Computed values

- beta-Si3N4, B substitutional on Si paired with a N monovacancy (B_{Si}–V_{N}), charge -1, spin 1/2, on the N site with 3 Si at a mean 1.73 Å, about Cs symmetry, nucleus: N with 3 Si at 1.73 to 1.74 Å, 4.49 Å from the atom with the most spin, mean of 2 alike: DFT-HSE06 (remark: this charge is never the stable one) ¹⁴N HFC principal value Aii (lowest in magnitude) 2.81 MHz, intermediate-magnitude principal value of the ¹⁴N hyperfine tensor 2.83 MHz, largest-magnitude principal value of the ¹⁴N hyperfine tensor 3.38 MHz, part of the ¹⁴N hyperfine constant a_iso due to core-electron spin polarization -0.10 MHz
- wurtzite GaN in No. 186, F interstitial paired with a H interstitial (F_{i}–H_{i}), charge +1, spin 1/2, about C1 symmetry, nucleus: N with 4 Ga at 1.93 to 1.96 Å, 2.56 Å from the atom with the most spin: DFT-HSE06 (remark: a lower, rearranged state exists) ¹⁴N HFC principal value Aii (lowest in magnitude) 8.22 MHz, intermediate-magnitude principal value of the ¹⁴N hyperfine tensor 8.27 MHz, largest-magnitude principal value of the ¹⁴N hyperfine tensor 20.7 MHz, part of the ¹⁴N hyperfine constant a_iso due to core-electron spin polarization -3.95 MHz
- sinoite (Si2N2O), Sb substitutional on Si (Sb_{Si}), charge 0, spin 1/2, about C1 symmetry, nucleus: N with 2 Si at 1.71 to 1.72 Å and 1 Sb at 1.99 Å, 1.99 Å from the atom with the most spin: DFT-HSE06 ¹⁴N HFC principal value Aii (lowest in magnitude) 16.0 MHz, intermediate-magnitude principal value of the ¹⁴N hyperfine tensor 16.2 MHz, largest-magnitude principal value of the ¹⁴N hyperfine tensor 25.6 MHz, part of the ¹⁴N hyperfine constant a_iso due to core-electron spin polarization -2.64 MHz